{"formula": "Si(100)-(2×1), with one H on each dimer atom", "case": "pyridine adsorbed, 1.18 nm² cell", "xc": "r2SCAN+rVV10", "shortest nitrogen–silicon distance, from the molecule to the surface [angstrom]": 3.54}
{"formula": "methyl-functionalized amorphous SiO2 (model of SiOCH) with 2.8 Si-CH3/nm² and 1.4 OH/nm²", "case": "NH3 adsorbed on a full inhibitor layer of acetic acid (bound by AcOH + OH* → C2H3O2* + H2O; 0.7 per nm²), 1.45 nm² of surface per supercell", "xc": "r2SCAN+rVV10", "remark": "one patch of a glass that a learned potential made; the slab may have a lower form", "shortest nitrogen–silicon distance, from the molecule to the surface [angstrom]": 2.01, "shortest hydrogen–oxygen distance, from the molecule to the surface [angstrom]": 1.94, "net charge of the adsorbed molecule by Bader charge analysis [e]": 0.04}